First-principles data

Q: What does RPBE give for TiN (Fm-3m) (tensile axis ∥ [100], all other σ<sub>ij</sub> = 0)?
A: The true stress σ at a tensile strain of 1% is 4.79 GPa, the true stress σ at a tensile strain of 2.5% is 10.8 GPa, the true stress σ at a tensile strain of 5% is 18.6 GPa and the true stress σ at a tensile strain of 7.5% is 24.1 GPa.

Q: What does RPBE give for Cu (Fm-3m) (under a constant hydrostatic tension of 2 GPa, in tension along [111], other stresses relaxed, stress and strain counted from the hydrostatic state)?
A: The true stress σ at a tensile strain of 1% is 1.61 GPa, the true stress σ at a tensile strain of 2.5% is 3.93 GPa, the true stress σ at a tensile strain of 5% is 7.36 GPa, the true stress σ at a tensile strain of 7.5% is 10.2 GPa and the true stress σ at a tensile strain of 10% is 12.5 GPa.

Q: What does DFT-PBEsol give for an ordered alloy with Y on 1 of 6 Al sites in AlN (P6<sub>3</sub>mc) (WZ structure, P31m Al<sub>5</sub>YN<sub>6</sub> cell, charge state q = 0, tension ∥ [0001], other σ<sub>ij</sub> = 0)?
A: The true stress σ at a tensile strain of 1% is 2.52 GPa, the true stress σ at a tensile strain of 2.5% is 6.40 GPa, the true stress σ at a tensile strain of 5% is 12.9 GPa, the true stress σ at a tensile strain of 7.5% is 19.1 GPa, the true stress σ at a tensile strain of 10% is 24.7 GPa and the true stress σ at a tensile strain of 12.5% is 29.5 GPa.

Task: estimate the DFT (r2SCAN) result for Ge (Fd-3m) (tensile axis ∥ [111], all other σ<sub>ij</sub> = 0).
Answer: true stress σ at a tensile strain of 1% 1.52 GPa, true stress σ at a tensile strain of 2.5% 3.68 GPa, true stress σ at a tensile strain of 5% 6.80 GPa, true stress σ at a tensile strain of 7.5% 9.53 GPa, true stress σ at a tensile strain of 10% 11.7 GPa and true stress σ at a tensile strain of 12.5% 13.3 GPa

Q: What does DFT (r2SCAN) give for an ordered alloy with Sb on 1 of 4 As sites in GaAs (F-43m) (Ga<sub>4</sub>As<sub>3</sub>Sb (P-43m), uncharged cell, stretched in the [111] direction with all other strains free to relax)?
A: The true stress σ at a tensile strain of 1% is 1.28 GPa, the true stress σ at a tensile strain of 2.5% is 3.12 GPa, the true stress σ at a tensile strain of 5% is 5.89 GPa, the true stress σ at a tensile strain of 7.5% is 8.25 GPa, the true stress σ at a tensile strain of 10% is 10.1 GPa and the true stress σ at a tensile strain of 12.5% is 11.4 GPa.

Task: estimate the RPBE result for W (Im-3m) (in tension along [110], other stresses relaxed).
Answer: true stress σ at a tensile strain of 15% 38.3 GPa, true stress σ at a tensile strain of 17.5% 42.0 GPa and true stress σ at a tensile strain of 20% 44.8 GPa

Q: What does DFT (r2SCAN) give for La<sub>2</sub>O<sub>3</sub> (P-3m1) (A-type structure, in tension along [0001], other stresses relaxed)?
A: The true stress σ at a tensile strain of 15% is 11.3 GPa, the true stress σ at a tensile strain of 16.2% is 11.2 GPa and the true stress σ at a tensile strain of 17.5% is 10.8 GPa.

Q: What does DFT (r2SCAN) give for InP (F-43m) (tensile axis ∥ [211], all other σ<sub>ij</sub> = 0)?
A: The true stress σ at a tensile strain of 1% is 0.93 GPa, the true stress σ at a tensile strain of 2.5% is 2.31 GPa, the true stress σ at a tensile strain of 5% is 4.54 GPa, the true stress σ at a tensile strain of 7.5% is 6.69 GPa, the true stress σ at a tensile strain of 10% is 8.62 GPa and the true stress σ at a tensile strain of 12.5% is 10.3 GPa.

Task: estimate the DFT (r2SCAN) result for Ru (P6<sub>3</sub>/mmc) (uniaxial tension along [0001] superimposed on a constant hydrostatic pressure of 8 GPa, other stress components relaxed, stress and strain relative to the hydrostatic state).
Answer: true stress σ at a tensile strain of 1% 6.23 GPa, true stress σ at a tensile strain of 2.5% 15.1 GPa, true stress σ at a tensile strain of 5% 28.3 GPa and true stress σ at a tensile strain of 7.5% 39.3 GPa

Q: What does DFT-PBEsol give for Au (Fm-3m) (tensile axis ∥ [110], all other σ<sub>ij</sub> = 0) (remark: so low a stress is rough, and there may be a later peak)?
A: The true stress σ at a tensile strain of 1% is 0.60 GPa, the true stress σ at a tensile strain of 2.5% is 1.15 GPa, the true stress σ at a tensile strain of 3.8% is 1.32 GPa, the true stress σ at a tensile strain of 4.4% is 1.35 GPa, the true stress σ at a tensile strain of 5% is 1.36 GPa and the true stress σ at a tensile strain of 6.2% is 1.34 GPa.

Q: What does RPBE give for NbN (Fm-3m) (in tension along [100], other stresses relaxed) (remark: in r2SCAN the structure is unstable, or nearly so, even before it's strained)?
A: The true stress σ at a tensile strain of 1% is 5.40 GPa, the true stress σ at a tensile strain of 2.5% is 11.8 GPa, the true stress σ at a tensile strain of 5% is 19.1 GPa, the true stress σ at a tensile strain of 7.5% is 22.9 GPa, the true stress σ at a tensile strain of 10% is 25.0 GPa and the true stress σ at a tensile strain of 12.5% is 25.3 GPa.

Task: estimate the DFT-PBEsol result for GaN (P6<sub>3</sub>mc) (wurtzite, [0001] tension at a fixed hydrostatic pressure of 8 GPa, other stress components relaxed, stress and strain relative to the hydrostatic state).
Answer: true stress σ at a tensile strain of 15% 43.6 GPa, true stress σ at a tensile strain of 16.3% 43.8 GPa, true stress σ at a tensile strain of 17.5% 43.7 GPa, true stress σ at a tensile strain of 18.1% 42.6 GPa, true stress σ at a tensile strain of 18.8% 41.7 GPa and true stress σ at a tensile strain of 20% 39.3 GPa

Task: estimate the RPBE result for CoSi<sub>2</sub> (Fm-3m) (fluorite structure, [100] tension at a constant hydrostatic pressure of 4 GPa, other stress components relaxed, stress and strain relative to the hydrostatic state).
Answer: true stress σ at a tensile strain of 1% 1.21 GPa, true stress σ at a tensile strain of 2.5% 2.83 GPa, true stress σ at a tensile strain of 5% 5.28 GPa, true stress σ at a tensile strain of 7.5% 7.56 GPa, true stress σ at a tensile strain of 10% 9.71 GPa and true stress σ at a tensile strain of 12.5% 11.6 GPa

Task: estimate the RPBE result for BN (F-43m) (in tension along [100], other stresses relaxed).
Answer: true stress σ at a tensile strain of 1% 7.05 GPa, true stress σ at a tensile strain of 2.5% 17.6 GPa, true stress σ at a tensile strain of 5% 35.0 GPa, true stress σ at a tensile strain of 7.5% 51.8 GPa, true stress σ at a tensile strain of 10% 68.0 GPa and true stress σ at a tensile strain of 12.5% 83.3 GPa

Task: estimate the DFT (r2SCAN) result for Ru<sub>2</sub>Al<sub>3</sub> (I4/mmm) (Os<sub>2</sub>Al<sub>3</sub>-type, uniaxial tension along [001], other stress components relaxed).
Answer: true stress σ at a tensile strain of 1% 2.36 GPa, true stress σ at a tensile strain of 2.5% 5.47 GPa, true stress σ at a tensile strain of 5% 9.51 GPa, true stress σ at a tensile strain of 7.5% 12.5 GPa, true stress σ at a tensile strain of 10% 14.8 GPa and true stress σ at a tensile strain of 12.5% 16.5 GPa

Q: What does DFT-PBEsol give for NiSi (Pnma) (MnP structure with b < a < c, under uniaxial tensile stress in the [100] direction) (remark: not well converged with the k-mesh, so an early peak may not be real)?
A: The true stress σ at a tensile strain of 27.5% is 18.2 GPa.

Task: estimate the RPBE result for CaF<sub>2</sub> (Fm-3m) (cubic fluorite phase, [111] tensile loading, zero lateral and shear stresses) (remark: past the first instability in r2SCAN).
Answer: true stress σ at a tensile strain of 11.5% 3.17 GPa, true stress σ at a tensile strain of 12.5% 3.16 GPa, true stress σ at a tensile strain of 13.8% 3.10 GPa and true stress σ at a tensile strain of 15% 3.03 GPa

Task: estimate the DFT-PBEsol result for C (Fd-3m) (under a constant hydrostatic pressure of 8 GPa, in tension along [100], other stresses relaxed, stress and strain counted from the hydrostatic state).
Answer: true stress σ at a tensile strain of 30% 216.7 GPa, true stress σ at a tensile strain of 32.5% 223.4 GPa, true stress σ at a tensile strain of 35% 228.2 GPa, true stress σ at a tensile strain of 37.5% 230.7 GPa, true stress σ at a tensile strain of 40% 229.4 GPa and true stress σ at a tensile strain of 42.5% 227.6 GPa

Task: estimate the DFT (r2SCAN) result for Ir (Fm-3m) (in uniaxial strain normal to (111), lateral lattice held) (remark: past the first instability in r2SCAN).
Answer: true stress σ at a tensile strain of 9% 44.0 GPa, true stress σ at a tensile strain of 12% 50.3 GPa, true stress σ at a tensile strain of 15% 53.2 GPa, true stress σ at a tensile strain of 18% 53.7 GPa, true stress σ at a tensile strain of 21% 52.9 GPa and true stress σ at a tensile strain of 24% 51.1 GPa

Q: What does DFT (r2SCAN) give for an ordered alloy with C on 1 of 32 Si sites in Si (Fd-3m) (Si<sub>31</sub>C (I-43m), uncharged cell, stretched in the [111] direction with all other strains free to relax)?
A: The true stress σ at a tensile strain of 1% is 2.00 GPa, the true stress σ at a tensile strain of 2.5% is 4.90 GPa, the true stress σ at a tensile strain of 5% is 9.41 GPa, the true stress σ at a tensile strain of 7.5% is 13.4 GPa, the true stress σ at a tensile strain of 10% is 16.7 GPa and the true stress σ at a tensile strain of 12.5% is 19.2 GPa.

Task: estimate the DFT (r2SCAN) result for Rh (Fm-3m) (tensile axis ∥ [110], all other σ<sub>ij</sub> = 0).
Answer: true stress σ at a tensile strain of 11.2% 19.4 GPa and true stress σ at a tensile strain of 12.5% 18.5 GPa

Task: estimate the DFT (r2SCAN) result for NiAl (Pm-3m) (uniaxial tension along [100] superimposed on a constant hydrostatic pressure of 8 GPa, other stress components relaxed, stress and strain relative to the hydrostatic state).
Answer: true stress σ at a tensile strain of 30% 22.5 GPa, true stress σ at a tensile strain of 32.5% 26.4 GPa, true stress σ at a tensile strain of 35% 30.5 GPa and true stress σ at a tensile strain of 37.5% 34.4 GPa

Task: estimate the RPBE result for SiC (F-43m) (tensile axis ∥ [111], all other σ<sub>ij</sub> = 0).
Answer: true stress σ at a tensile strain of 15% 43.0 GPa, true stress σ at a tensile strain of 16.2% 42.5 GPa and true stress σ at a tensile strain of 17.5% 41.2 GPa

Task: estimate the DFT-PBEsol result for MoP (P-6m2) (WC-type, uniaxial tension along [2-1-10], other stress components relaxed).
Answer: true stress σ at a tensile strain of 1% 2.83 GPa, true stress σ at a tensile strain of 2.5% 6.73 GPa, true stress σ at a tensile strain of 5% 12.3 GPa, true stress σ at a tensile strain of 7.5% 16.8 GPa, true stress σ at a tensile strain of 10% 20.2 GPa and true stress σ at a tensile strain of 12.5% 22.4 GPa